Calculated properties

1. gaseous SiH2(SMe2), name: (dimethyl sulfide)dihydridosilicon: ωB97X-D3(BJ) ZPE correction 2.548 eV
2. gaseous ZrCl(NH2)2⁻, singlet, anion of: diamidochlorozirconium: ωB97X-D3(BJ) ZPE correction 1.292 eV, smallest harmonic wavenumber 53 cm⁻¹, highest harmonic vibrational frequency 3660 cm⁻¹
3. gaseous AlFBr2⁻, doublet, anion of: dibromofluoroaluminium: ωB97X-D3(BJ) ZPE correction 0.115 eV
4. gaseous InCl(NMe2)2, name: chlorobis(dimethylamido)indium: ωB97X-D3(BJ) ZPE correction 4.487 eV
5. gaseous Cu(OEt)⁺, doublet, cation of: ethoxocopper: ωB97X-D3(BJ) ZPE correction 1.829 eV
6. gaseous SiMe2(nBu)⁺, singlet, cation of: butyldimethylsilicon: ωB97X-D3(BJ) ZPE correction 5.388 eV
7. gaseous Ta(iPr)Cl4⁻, doublet, anion of: tetrachloro(isopropyl)tantalum: ωB97X-D3(BJ) ZPE correction 2.652 eV
8. gaseous BBr2(SH), name: dibromo(sulfanyl)borane: ωB97X-D3(BJ) ZPE correction 0.431 eV, smallest harmonic wavenumber 162 cm⁻¹, highest harmonic vibrational frequency 2756 cm⁻¹